Task: estimate the HSE result for a N-for-O substitution in SbO₂F (Cc, no. 9) (4a site at (0.24, 0.38, 0.26)).
Answer: ε(3+/2+) − Ev 1.04 eV, Ec − ε(3+/2+) 2.19 eV, ε(0/-) − Ev 2.98 eV and Ec − ε(0/-) 0.26 eV

Q: What does HSE give for a Si-for-Hf substitution paired with a Ba-for-Hf substitution in monoclinic HfO₂ (remark: the host may rearrange around Ba_Hf–Si_Hf(0))?
A: The spin magnetic moment in the 0 charge state is 0 Bohr magnetons.

Task: estimate the r²SCAN with HSE06 band edges result for H in an interstitial position in Mg₃Al₁₄O₂₄ (Cm, no. 8) (under the most favorable growth conditions for the defect) (remark: further charges may be stable).
Answer: formation energy at the VBM for charge state +1 -2.80 eV and formation energy at the VBM for charge state -1 6.73 eV

Q: What does r²SCAN give for a random solid solution of Cu₂Cd₀.₇₅Zn₀.₂₅GeSe₄ (I4̄2m, no. 121)?
A: The cell volume per atom is 22.8 Å³/atom.

Q: What does r²SCAN give for a random solid solution of NbₓHf₁₋ₓB₂ (x = 0.25) (P6/mmm, no. 191)?
A: The energy of mixing is -1.1 meV atom⁻¹, the regular solution parameter Ω is -0.017 eV per shared site, the calculated density is 10.19 g/cm³ and the excess volume relative to Vegard's law is -0.1 %.

Task: estimate the r²SCAN result for a neutral Ta vacancy in TaNiRuIr (Pmmm) (Ta-rich).
Answer: formation energy without structural relaxation 4.78 eV and total moment difference (final − initial) 0.0 Bohr magnetons

Task: estimate the r²SCAN with HSE06 band edges result for the Se vacancy in Ag₂Al₂Se₃S (C2, no. 5) (2a site at (0, 0.71, 0)).
Answer: no. of unpaired electrons for defect charge +2 0.00, no. of unpaired electrons for defect charge 0 0.00 and no. of unpaired electrons for defect charge -1 1

Q: What does r²SCAN with HSE06 band edges give for a N-for-Se substitution in ordered Mg₀.₂₅Zn₀.₇₅Se (P4̄3m, no. 215) (under the most favorable growth conditions for the defect) (remark: further charges may be stable)?
A: The midgap formation energy is 1.72 eV.

Q: What does HSE give for an O-for-As substitution paired with an O-for-As substitution in zinc-blende AlAs (F4̄3m, no. 216) (remark: the host may rearrange around O_As–O_As(0))?
A: The pairing energy (> 0 is attractive) for EF = Ev + Eg/2 is 0.95 eV and the pairing energy (> 0 is attractive) for neutral pair from neutral constituents is 1.71 eV.

Task: estimate the r²SCAN with HSE06 band edges result for Mo in an interstitial position in B-Ta₂O₅.
Answer: ε(+/0) − Ev 3.63 eV and Ec − ε(+/0) 1.07 eV

Q: What does r²SCAN give for the (100) surface of CsSb2F7 (C2/c) (ending in half a plane of Cs over F, from the bulk band edges)?
A: The CBM depth below vacuum is 0.26 eV.

Q: What does HSE give for a native Si interstitial in open-framework Si (Si24)?
A: The ε(+/0) − Ev is 0.43 eV and the Ec − ε(+/0) is 0.61 eV.